Simulation summary

When the (001) Lu₂Si₂O₇ surface in P4₃2₁2, no. 96 (terminated by half a plane of Lu₂Si₂O₂, with O, O, O, O, O, Lu₂Si₂O₂, O, O, O, O, O, Lu₂Si₂O₂, O, O, O, O, O and Lu₂Si₂O₂ beneath, from the bulk band edges) is calculated with DFT-HSE06, the valence band maximum below the vacuum level is 7.33 eV. We ran DFT-HSE06 on the (010) KLiYF₅ surface in P2₁/c, no. 14 (F-terminated, with Li beneath, from the bulk band edges) and found that its valence band maximum below the vacuum level is 9.87 eV. When the (100) surface plane of Ag₃(NO₃)₂(N₃) in Cmc2₁, no. 36 (O-terminated, with NO beneath, from the bulk band edges) is calculated with DFT-HSE06, the valence band maximum below the vacuum level is 8.10 eV. We ran r2SCAN+U on the (01-15) SrNi₄O₈ surface in R-3m, no. 166 (O-terminated, with O and SrNi₂ beneath, from the bulk band edges) and found that its valence band maximum below the vacuum level is 4.59 eV. When the (100) P₂S₇ surface in P2₁/c, no. 14 (S-terminated, with S, P, S, S and S beneath, from the bulk band edges) is calculated with DFT-HSE06, the valence band maximum below the vacuum level is 6.92 eV. We ran DFT-HSE06 on the (100) surface of Zr6O11 in Pmm2 (ending in Zr3O5 over Zr3O6, from the bulk band edges) and found that its valence band maximum below the vacuum level is 3.50 eV. When the (001) surface of BaIn2Te2S2 in Cccm (ending in half a plane of Ba over Te, from the bulk band edges) is calculated with r2SCAN+rVV10, the valence band maximum below the vacuum level is 4.53 eV. We ran DFT-HSE06 on the (010) AgScCr₂O₈·2H₂O surface in P-1, no. 2 (H-terminated, with half a plane of O₂H₂ and O beneath, from the bulk band edges) and found that its valence band maximum below the vacuum level is 7.05 eV. We ran DFT-r2SCAN on the (001) SrTi(PO₄)₂ surface in C2/m, no. 12 (terminated by half a plane of Sr, with O beneath, from the bulk band edges) and found that its valence band maximum below the vacuum level is 4.73 eV. When the (107) anti-Ruddlesden–Popper Ca₄Bi₂O surface (terminated by half a plane of CaBi₂, with Ca beneath, from the bulk band edges) is calculated with DFT-HSE06, the valence band maximum below the vacuum level is 3.69 eV. We ran DFT-r2SCAN on the (110) PbBiVO₅ surface in C2/m, no. 12 (Bi-terminated, with O beneath, from the bulk band edges) and found that its valence band maximum below the vacuum level is 5.39 eV. When the (100) surface of In4As3P in Pmm2 (ending in In2AsP over In2As2, from the bulk band edges) is calculated with DFT-HSE06, the valence band maximum below the vacuum level is 5.27 eV. We ran DFT-HSE06 on the (110) CsCrP₂O₇ surface in P2₁/c, no. 14 (O-terminated, with CsO and Cs beneath, from the bulk band edges) and found that its valence band maximum below the vacuum level is 7.02 eV. When the (110) Cu₂Al₂Se₃S surface in C2, no. 5 (Se-terminated, with Al and Se beneath, from the bulk band edges) is calculated with DFT-HSE06, the valence band maximum below the vacuum level is 6.22 eV. We ran DFT-HSE06 on the (110) fresnoite-type Ba₂TiGe₂O₈ surface in P4bm, no. 100 (GeO-terminated, with 2 O beneath, from the bulk band edges) and found that its valence band maximum below the vacuum level is 7.56 eV. We ran DFT-r2SCAN on the (114) CuGa₃P₂Se₂ surface in P-4m2, no. 115 (CuGa₃P₂Se₂-terminated, with CuGa₃P₂Se₂ beneath, from the bulk band edges) and found that its valence band maximum below the vacuum level is 4.89 eV. We ran DFT-HSE06 on the (010) Sr₂VO(PO₄)₂ surface in Cc, no. 9 (terminated by 2 O, with Sr and P beneath, from the bulk band edges) and found that its valence band maximum below the vacuum level is 6.79 eV. We ran DFT-HSE06 on the (0001) Cr₂(SO₄)₃ surface in R-3, no. 148 (CrO₃-terminated, with 3 O beneath, from the bulk band edges) and found that its valence band maximum below the vacuum level is 9.30 eV. We ran DFT-r2SCAN on the (31-2) NiV₄S₈ surface in C2/m, no. 12 (terminated by half a plane of S, with S, S and 2 V beneath, from the bulk band edges) and found that its valence band maximum below the vacuum level is 5.71 eV. We ran DFT-HSE06 on the (11-24) surface of Ba3(BO3)P in P63/mmc (ending in O over Ba, from the bulk band edges) (remark: The ionisation energy lies outside the usual range, so it may be wrong) and found that its valence band maximum below the vacuum level is 1.94 eV. When the (001) surface of baddeleyite-type NbON in P21/c (ending in N over O, from the bulk band edges) is calculated with DFT-r2SCAN, the valence band maximum below the vacuum level is 7.13 eV. When the (10-10) surface of Sm2O2Se in P-3m1 (ending in half a plane of Se over SmO, from the bulk band edges) is calculated with DFT-HSE06 (remark: 4f levels left out), the valence band maximum below the vacuum level is 6.05 eV. When the (101) BaSr₄O₅ surface in C2/m, no. 12 (BaSr₄O₅-terminated, with BaSr₄O₅ beneath, from the bulk band edges) is calculated with DFT-r2SCAN, the valence band maximum below the vacuum level is 3.88 eV. We ran DFT-r2SCAN on the (010) TbNbO₄ surface in C2/c, no. 15 (terminated by 2 O, with Tb beneath, from the bulk band edges) (remark: 4f levels left out) and found that its valence band maximum below the vacuum level is 7.65 eV.